Simulation summary

[HSE06] LiHgB3O6 (P21): ΔH_f = -2.08 eV per atom
[r2SCAN] YCuS2 (P3m1, #156): ΔH_f = -1.60 eV per atom